Simulation summary

trimethylchlorosilane (TMCS) adsorbed on clean Pt(111) (coverage 0.94 per nm², reacted: split into SiC3H9 (on Pt) and Cl (on Pt), 1 Si-Cl bond opened) was studied in rev-vdW-DF2 (remark: the same calculation in r2SCAN+rVV10 missed its lab check; other products may be lower), where its E_ads for reactive adsorption from the gas phase (negative if exothermic) equals -1.15 eV.
A Cl-for-N substitution (ClN) in wurtzite AlN [P6₃mc] (charge -1, spin 1/2, about Cs symmetry, nucleus: Al with 4 N at 1.92 to 2.03 Å, 2.69 Å from the atom with the most spin) was studied in PBEsol on HSE06 geometries, where its Voronoi spin population of the atom equals 0.005 electrons.
Within rev-vdW-DF2//r2SCAN+rVV10, the reaction O-H* + SnMe(NMe2)3 → O-SnMe(NMe2)2* + HNMe2 (first ligand exchange) on hydroxylated wurtzite ZnO(0001), OH_br density = 5.6 nm⁻² (br = bridging) (periodic surface cell, 1.08 nm²) (remark: r2SCAN+rVV10 missed its lab check on barriers; the polar slab has an unscreened field) is found to have a barrier height referenced to the adsorbed state of 0.28 eV, a transition-state energy relative to the separated reactants of -1.34 eV, a reverse barrier from the adsorbed products of 0.48 eV and an overall energy barrier including desorption (largest rise from any state to a later one) of 0.41 eV.
Within B2GP-PLYP-D3(BJ)//ωB97X-D3(BJ), the gas-phase dissociative ionization e⁻ + SnMeF2 → SnMeF⁺ + F + 2 e⁻ (remark: not checked against measurements) is found to have a thermochemical onset at 0 K of 12.14 eV.
Within PBEsol (partly with r2SCAN force constants) + T-matrix and Boltzmann transport, P on N's site in β-Si3N4 [P63/m] (6h N site, neutral, P relaxed off the site, averaged over directions) (remark: the same calculation in r2SCAN missed its lab check; may not be converged in the phonon mesh; this method makes the pure crystal's conductivity far too high) is found to have a lattice thermal conductivity at 300 K for a defect concentration of 1 × 10¹⁷ cm⁻³ of 163 W/m·K, a κ_L at 300 K with 1 × 10¹⁸ defects/cm³ of 160 W/m·K, a phonon thermal conductivity at 300 K and a defect density of 1 × 10¹⁹ cm⁻³ of 142 W/m·K, a lattice thermal conductivity κ_L (300 K, 1e20 defects/cm³) of 84.1 W/m·K and a phonon thermal conductivity at 300 K and a defect density of 1 × 10²¹ cm⁻³ of 34.5 W/m·K.
Within DFT (r2SCAN), Ti at the symmetric Σ17 [001] tilt grain boundary with (530) boundary plane in bcc Mo (solute at the Mo site with the most free volume, 1 atom per 0.87 nm²) (remark: this method missed its lab check) is found to have a segregation energy ΔE_seg from a bulk Mo substitutional site (negative if bound) of 0.12 eV.
Within HSE06 ΔSCF on r2SCAN+rVV10 geometries, a C atom (in C10H14IrO4; bonded to H and 2 C; C-C 1.40 Å) of the adsorbed product of the step O-H* + Ir(acac)3 → O-Ir(acac)2* + Hacac on (0001)-oriented α-Al₂O₃ with its surface hydroxylated to 15.3 bridging OH per nm² (surface concentration Γ = 0.73 nm⁻²) (remark: its lab check passed, but had no case like this; the product may have lower forms) is found to have a C 1s core-electron binding energy (CEBE) from the adsorbate-free substrate's vacuum level on a scale anchored to one measured line of 288.68 eV.
gaseous ZrCl3(NMe2) (name: trichloro(dimethylamido)zirconium) was studied in ωB97M-V//ωB97X-D3(BJ), where its anion relaxation energy (E_relaxed − E_neutral geometry) equals -0.56 eV.
Within transition-state theory on ωB97M-V//r2SCAN+rVV10, the reaction O-H* + Ru(tmm)(CO)3 → O-Ru(CO)3(tmm·H)* (Ru(tmm)(CO)3 = tricarbonyl(trimethylenemethane)ruthenium) at a full inhibitor layer of 3-hexyne (bound by hexyne + H* → C6H11*; 2.5 per nm²), less one molecule per cell, on amorphous HfO₂ surface bearing 6.7 OH groups per nm² (surface cell area 1.19 nm², p = 10 Pa) (remark: not checked against measurements; from a constrained structure, not a true saddle; one patch of a glass that a learned potential made; the true top may be higher; with estimated vibrations) is found to have an Arrhenius activation energy referenced to the adsorbed state at 250 °C of 1.57 eV, a log10 of the first-order rate constant for reaction of the adsorbed species, in s⁻¹, at 250 °C of -3.2, a log10 of the reverse rate constant in s⁻¹ at 250 °C of 3.3 and a log₁₀ of the forward reaction rate per surface site (s⁻¹) at 250 °C, back reaction ignored of -9.1.
Within B2GP-PLYP-D3(BJ)//ωB97X-D3(BJ), gaseous Ta(SH)4⁻ (singlet, anion of: tetrakis(sulfanyl)tantalum) (remark: a ground state's spin is unsure) is found to have an E(triplet) − E(singlet) of 0.09 eV.
F_i in a-InGaZnO₄ (quench rate 270 K/ps) (mean over 4 sites with 2 In + 1 Zn around the defect's anion, Fermi level at the conduction band minimum, against ½F2) was studied in hybrid DFT (HSE06) (remark: a learned potential made the glass; not checked against measurements), where its formation energy in charge state -1 equals -3.23 eV.
Within HSE06 on r2SCAN+rVV10 geometries, an unsupported (110) nanosheet comprising 6 cationic layers of t-ZrO₂ (P42/nmc) (bare slab, lateral cell dimensions optimized, areas based on the original cut, indices in the 3.6 × 3.6 × 5.2 Å basis) (remark: not checked against measurements) is found to have a γ_surf (mean of both faces) of 1.68 J m⁻², an energy with respect to the bulk monoclinic (P21/c) phase of 556.8 meV per cation, an E_rel of the parent crystal (reference: bulk monoclinic P21/c) of 95.3 meV per cation and an unsigned vacuum potential jump ΔV_vac between opposite faces of 0.02 eV.
α-PbO2-type TiO2 with 1 Al for Ti and 1 Ta for Ti in 16 formula units (lowest arrangement found, stress-free, space group P1) was studied in HSE06 on r2SCAN+rVV10 geometries (remark: not checked against measurements; the α-PbO2-type cell's phonons weren't tested), where its calculated band-gap energy equals 4.24 eV.
Within ωB97M-V/SMD//B3LYP-D4 with 12 explicit outer waters and a learned potential's vibrations, the aqueous conversion of [Bi(C5H7O2)(H2O)6]²⁺ (dodecahedral, singlet, ligand bound by 2 carbonyl O) to [Bi(C5H7O2)(H2O)5]²⁺ (capped octahedral, singlet, ligand bound by 2 carbonyl O) (balanced by liquid water; ligand, in any protonation state: acetylacetonate) (remark: not checked against measurements; unsure by about 10 kJ/mol) is found to have a standard ΔG at 25 °C of 1.0 kJ/mol.
Within transition-state theory on HSE06-D3(BJ)//r2SCAN+rVV10, the etch step (*Ge)SiF3 + *Ge-F → *Ge + *Ge + SiF4(g) (SiF4 leaving, with a neighbour's F; once the site has reacted with 2 F2; Ge in place of three of the site's Si neighbours) on Si(100)(2×1)-F, one F atop each dimer atom (1.18 nm^2 surface supercell) (remark: r2SCAN+rVV10 missed its lab check on barriers) is found to have a log10 of the first-order rate constant k (s⁻¹) for crossing the barrier at 25 °C of 2.5, a log10 of the first-order rate constant k (s⁻¹) for crossing the barrier at 250 °C of 7.0 and a log10 of the first-order rate constant k (s⁻¹) for crossing the barrier at 600 °C of 9.4.
Within harmonic transition-state theory on rev-vdW-DF2, the reaction cyclo[CH2CHCHCHCHCH]* → C6H6* + H* on Al-terminated RuAl(100) (remark: this method missed its lab check on barriers) is found to have a log10(k_1/s⁻¹), forward step, T = 200 °C of 4.9, a log10(k_1/s⁻¹), forward step, T = 300 °C of 6.6, a log10(k_1/s⁻¹), forward step, T = 400 °C of 7.8 and a log10(k_rev/s⁻¹) at 300 °C, per site at unit coverages of 4.5.
Rhenium on a gold site at a coherent twin boundary (CTB) on (111) in Au [Fm-3m] was studied in DFT (r2SCAN) (remark: not checked against measurements), where its E_seg at the site nearest the fault plane, negative for binding equals 0.097 eV and its segregation energy at the lowest-energy site near the fault (negative = bound) equals 0.028 eV.
Within hybrid DFT (HSE06), interstitial Ta in 4H-SiC [P63mc] (net spin 1 μB at charge 0 and 0 μB at charge -1) is found to have an acceptor ionization energy (0/1−) of 2.75 eV and a transition level ε(0/1−) measured down from the CBM of 0.39 eV.
Within HSE06 ΔSCF on r2SCAN+rVV10 geometries, a C atom (in C6H20InN3; bonded to 3 H and N; 1.2 Å above the adsorbate-free surface's top heavy atom) of reacted In(NMe2)3 (turned into C6H20InN3 (with H2 from the slab, on O)) on α-cristobalite SiO₂ (101) with silanol number α_OH = 4.9 nm⁻² (single silanols) (surface concentration Γ = 0.61 nm⁻²) (remark: its lab check passed, but had no case like this; other products may be lower) is found to have a C 1s core-electron binding energy (CEBE) from the adsorbate-free substrate's vacuum level on a scale anchored to one measured line of 291.07 eV.
The Na interstitial (Naᵢ) in rutile TiO₂ [P4₂/mnm] was studied in hybrid DFT (HSE06) (remark: a lower state may be missing; this method missed its lab check on levels), where its zero-phonon line for hole capture in charge state 0 equals 3.24 eV, its relaxation energy for hole capture in charge state 0 equals 0.84 eV, its average phonon energy for hole capture in charge state 0 equals 82 meV, its lower bound on the electron–phonon coupling strength (Huang–Rhys S) for hole capture at defect charge 0 equals 10.2, its crossing-point barrier for nonradiative multiphonon hole capture by the center in charge state 0 equals 1.73 eV and its photoluminescence peak energy for radiative recombination of a valence-band hole with the defect in charge state 0 equals 2.41 eV.
Within DFT (r2SCAN), the Σ9 (221)[1-10] symmetric tilt grain boundary in fluorite NiSi2 is found to have a r_void,max (void center to nearest nucleus) of 2.54 Å.
oxygen interstitial defect in a-In-Zn-O, In/Zn = 1/1 (peroxide when q = 0, with d(O–In) = 2.16, 2.16 Å for one O, d(O–Zn) = 2.01 Å and d(O–In) = 2.23 Å for the other) was studied in DFT (r2SCAN) (remark: a learned potential made the glass; not checked against measurements, and a related check on crystals missed; a single hole may be bound too weakly; one site in one model), where its correlation energy U equals -0.30 eV.
Within r2SCAN+rVV10//rev-vdW-DF2, the reaction AlH(Cp)* → AlH* + (Cp)* on Al-terminated θ-CuAl2(001) (remark: this method puts whole depositions too far uphill) is found to have a reaction energy relative to isolated adsorbed species, without coadsorbate interactions of -0.05 eV.
a 6-atom In cluster on Ru(0001), with a full layer of H in fcc hollows (unreacted adsorbed state) was studied in r2SCAN+rVV10 (remark: this method missed its lab check; a larger cell may hold a lower, longer shape), where its energy of the heaped or upright form less the flat-lying form equals 0.33 eV.